- GdNaSe2 (space group R-3m), -2.4% biaxial strain parallel to (0001): mTASK net magnetic moment μ 1.75 Bohr magnetons per atom
- Fe2GeSiY (space group I4mm), +1.5% biaxial strain parallel to (001): r²SCAN+SOC (remark: doubtful: the cells may be in different spin or electronic states, so their differences needn't come from the stated change) net magnetic moment μ 0.66 Bohr magnetons per atom
- GaNi6Si (space group P4/mmm): vdW-DF-C09 net magnetic moment μ 0.00 Bohr magnetons per atom
- MnPt (space group P4/mmm), under biaxial strain of +2.25% in the (110) plane, other dimensions fixed: r2SCAN net magnetic moment μ 0.00 Bohr magnetons per atom